compound	system	functional	remark	distance of the closest scandium atom from the vacancy site in the optimised geometry [Å]	distance of the closest nitrogen atom from the vacancy site in the optimised geometry [Å]	distance of the closest aluminum atom from the vacancy site in the optimised geometry [Å]
(0001)-oriented wurtzite Al0.67Sc0.33N between short-circuited titanium-terminated TiN(111) electrodes	8 cation planes thick, ordered alloy with zigzag chains of the rarer cation, rock-salt TiN strained to fit the film, abrupt single-domain model, polarized from bottom to top, with one N vacancy in the layer of cation plane 2 from the bottom, one per 55 Å², neutral cell	r2SCAN+rVV10	not checked against measurements; the electrode is strained by up to 5.6%	2.18	2.96	1.90